* Ir(acac)(CO)2 adsorbed on Al/Ir-terminated IrAl(110), acac: acetylacetonate: detailed balance with unit sticking on optB88-vdW//rev-vdW-DF2 (remark: the same calculation in rev-vdW-DF2 missed its lab check on binding energies) lg(k_des/s⁻¹) at T = 200 °C -9.1, lg(k_des/s⁻¹) at T = 300 °C -4.2, lg(k_des/s⁻¹) at T = 400 °C -0.8
* SiH4 on the (111) surface of molybdenum: detailed balance with unit sticking on optB88-vdW//rev-vdW-DF2 (remark: the same calculation in rev-vdW-DF2 missed its lab check on binding energies; some starts fell apart, so it may be short-lived) lg(k_des/s⁻¹) at T = 200 °C 1.1, lg(k_des/s⁻¹) at T = 300 °C 3.5, lg(k_des/s⁻¹) at T = 400 °C 5.1
* Si-terminated C49-TiSi2(021) slab (cell edges a < c < b) with adsorbed SiHF3: detailed balance with unit sticking on optB88-vdW//rev-vdW-DF2 (remark: the same calculation in rev-vdW-DF2 missed its lab check on binding energies) lg(k_des/s⁻¹) at T = 200 °C 12.7, lg(k_des/s⁻¹) at T = 300 °C 13.0, lg(k_des/s⁻¹) at T = 400 °C 13.2
* AlH2Br on the (110) surface of tungsten: detailed balance with unit sticking on optB88-vdW//rev-vdW-DF2 (remark: the same calculation in rev-vdW-DF2 missed its lab check on binding energies; some starts fell apart, so it may be short-lived) lg(k_des/s⁻¹) at T = 200 °C -17.5, lg(k_des/s⁻¹) at T = 300 °C -11.5, lg(k_des/s⁻¹) at T = 400 °C -7.4
* atomic F adsorbed on Ni/Si-terminated NiSi(010) (axes b < a < c): detailed balance with unit sticking on rev-vdW-DF2 (remark: this method missed its lab check on binding energies) lg(k_des/s⁻¹) at T = 200 °C -43.1, lg(k_des/s⁻¹) at T = 300 °C -33.0, lg(k_des/s⁻¹) at T = 400 °C -26.0
* EtCpH adsorbed on the Ir(211) surface, EtCpH: 1-ethylcyclopentadiene: detailed balance with unit sticking on RPBE//rev-vdW-DF2 (remark: the same calculation in rev-vdW-DF2 missed its lab check on binding energies) lg(k_des/s⁻¹) at T = 200 °C -0.5, lg(k_des/s⁻¹) at T = 300 °C 2.9, lg(k_des/s⁻¹) at T = 400 °C 5.2
* CO adsorbed on Si-terminated hexagonal MoSi2(10-11): detailed balance with unit sticking on r2SCAN+rVV10//rev-vdW-DF2 (remark: the same calculation in rev-vdW-DF2 missed its lab check on binding energies) lg(k_des/s⁻¹) at T = 200 °C 1.2, lg(k_des/s⁻¹) at T = 300 °C 3.7, lg(k_des/s⁻¹) at T = 400 °C 5.4
* NO adsorbed on Al/Co-terminated CoAl(110): detailed balance with unit sticking on RPBE//rev-vdW-DF2 (remark: the same calculation in rev-vdW-DF2 missed its lab check on binding energies) lg(k_des/s⁻¹) at T = 200 °C -4.8, lg(k_des/s⁻¹) at T = 300 °C -1.1, lg(k_des/s⁻¹) at T = 400 °C 1.4
* H2 on the (10-11) surface of ruthenium: detailed balance with unit sticking on rev-vdW-DF2 (remark: this method missed its lab check on binding energies; some starts fell apart, so it may be short-lived) lg(k_des/s⁻¹) at T = 200 °C 9.0, lg(k_des/s⁻¹) at T = 300 °C 9.9, lg(k_des/s⁻¹) at T = 400 °C 10.5
* adsorbed cyclic C(CH2)CHCHCHCH on the Al3Sc(111) surface exposing both Al and Sc: detailed balance with unit sticking on optB88-vdW//rev-vdW-DF2 (remark: the same calculation in rev-vdW-DF2 missed its lab check on binding energies) lg(k_des/s⁻¹) at T = 200 °C -7.4, lg(k_des/s⁻¹) at T = 300 °C -3.0, lg(k_des/s⁻¹) at T = 400 °C 0.0
* adsorbed Al(CH3)ClI on Al-terminated Al3Ta(110): detailed balance with unit sticking on rev-vdW-DF2 (remark: this method missed its lab check on binding energies) lg(k_des/s⁻¹) at T = 200 °C -4.0, lg(k_des/s⁻¹) at T = 300 °C -0.2, lg(k_des/s⁻¹) at T = 400 °C 2.3
* Al/Rh-terminated RhAl(110) with adsorbed AlH(CH3)2: detailed balance with unit sticking on RPBE//rev-vdW-DF2 (remark: the same calculation in rev-vdW-DF2 missed its lab check on binding energies; a bond is so stretched that an adsorbate may be little more than its pieces) lg(k_des/s⁻¹) at T = 200 °C -0.5, lg(k_des/s⁻¹) at T = 300 °C 2.5, lg(k_des/s⁻¹) at T = 400 °C 4.6
* CH2CHCCH on the (111) surface of copper: detailed balance with unit sticking on rev-vdW-DF2 (remark: this method missed its lab check on binding energies) lg(k_des/s⁻¹) at T = 200 °C 3.0, lg(k_des/s⁻¹) at T = 300 °C 5.5, lg(k_des/s⁻¹) at T = 400 °C 7.3
* NiCp(NO) adsorbed on Ni(111): detailed balance with unit sticking on r2SCAN+rVV10//rev-vdW-DF2 (remark: the same calculation in rev-vdW-DF2 missed its lab check on binding energies) lg(k_des/s⁻¹) at T = 200 °C -9.6, lg(k_des/s⁻¹) at T = 300 °C -5.0, lg(k_des/s⁻¹) at T = 400 °C -1.7
* adsorbed SiO on Si-terminated Mo3Si(110): detailed balance with unit sticking on rev-vdW-DF2 (remark: this method missed its lab check on binding energies) lg(k_des/s⁻¹) at T = 200 °C -11.7, lg(k_des/s⁻¹) at T = 300 °C -6.8, lg(k_des/s⁻¹) at T = 400 °C -3.4
* CoI2 adsorbed on Si-terminated CoSi2(111): detailed balance with unit sticking on optB88-vdW//rev-vdW-DF2 (remark: the same calculation in rev-vdW-DF2 missed its lab check on binding energies) lg(k_des/s⁻¹) at T = 200 °C -21.7, lg(k_des/s⁻¹) at T = 300 °C -14.9, lg(k_des/s⁻¹) at T = 400 °C -10.1